Simulation summary

Interstitial Co (Co_{i}) in cubic SrTiO3 (under the most favourable growth conditions for the dopant, Δμ_Co = 0 eV relative to the elemental phase) was studied in r²SCAN with HSE06 band edges + a hydrogenic model with r²SCAN's band mass (remark: a lower state may be missing; not checked against measurements), where its energy of formation for net charge 0 with the electron chemical potential at the VBM equals 4.24 eV.

Within r²SCAN+rVV10 with HSE06 band edges, Pd replacing Mo (Pd_{Mo}) in molybdenite (MoS2) (P63/mmc) (best-case growth conditions for incorporation, μ_Pd = -0.85 eV and μ_Mo = -2.79 eV with the elemental standard states as zero) (remark: the defect may not keep this charge in a larger cell; not checked against measurements) is found to have an energy of formation for net charge -3 with the electron chemical potential at the VBM of 7.22 eV.

Within r²SCAN with HSE06 band edges, Sb on Se's site in Zn4SeS3 (P-43m) (an ordered alloy, in the growth that favours it most, with chemical potentials relative to the elements of -0.15 eV for Sb and -1.7 eV for Se) (remark: an unsure finite-size correction; not checked against measurements) is found to have an energy of formation for net charge +5 with the electron chemical potential at the VBM of 0.75 eV, an energy of formation for net charge +4 with the electron chemical potential at the VBM of 0.96 eV and an energy of formation for net charge +3 with the electron chemical potential at the VBM of 1.08 eV.

Within r²SCAN with HSE06 band edges, Co replacing Zr (Co_{Zr}) in monoclinic ZrO2 (P21/c) (best-case growth conditions for incorporation, μ_Co = -1.77 eV and μ_Zr = -9.04 eV with the elemental standard states as zero) (remark: not checked against measurements) is found to have an energy of formation for net charge +3 with the electron chemical potential at the VBM of 0.60 eV, an energy of formation for net charge +2 with the electron chemical potential at the VBM of 0.90 eV, an energy of formation for net charge +1 with the electron chemical potential at the VBM of 1.78 eV, an energy of formation for net charge 0 with the electron chemical potential at the VBM of 2.73 eV, an energy of formation for net charge -1 with the electron chemical potential at the VBM of 4.15 eV and an energy of formation for net charge -2 with the electron chemical potential at the VBM of 6.56 eV.

As replacing Zr (As_{Zr}) in zircon (ZrSiO4) (best-case growth conditions for incorporation, μ_As = -1.15 eV and μ_Zr = -8.81 eV with the elemental standard states as zero) was studied in r²SCAN with HSE06 band edges + a polaron self-interaction correction (remark: not checked against measurements), where its energy of formation for net charge 0 with the electron chemical potential at the VBM equals 3.44 eV.

W replacing Al (W_{Al}) in monoclinic Al3 N4 Y1 (Cm) (ordered alloy, lattice site 2a, coordination shell N ×4 at avg. 1.96 Å, best-case growth for forming this defect, Δμ(W) = 0 eV, Δμ(Al) = -2.17 eV w.r.t. the pure elements) was studied in r²SCAN with HSE06 band edges (remark: not converged with the cell's size; the host itself is unstable; the chemical potentials are unsure; not checked against measurements), where its energy of formation for net charge 0 with the electron chemical potential at the VBM equals 2.47 eV.

Within r²SCAN with HSE06 band edges, Mg replacing Zn (Mg_{Zn}) in O1 Zn1 (best-case growth conditions for incorporation, μ_Mg = -2.66 eV and μ_Zn = 0 eV with the elemental standard states as zero) (remark: not checked against measurements) is found to have an energy of formation for net charge 0 with the electron chemical potential at the VBM of 0.19 eV and a defect formation energy with E_F halfway between the VBM and CBM of 0.19 eV.

Interstitial Co in rutile SnO2 (P42/mnm) (in the growth that favours it most, with chemical potentials relative to the elements of 0 eV for Co) was studied in r²SCAN with HSE06 band edges (remark: a lower state may be missing; not converged with the cell's size; an unsure finite-size correction; not checked against measurements), where its energy of formation for net charge +4 with the electron chemical potential at the VBM equals -4.64 eV.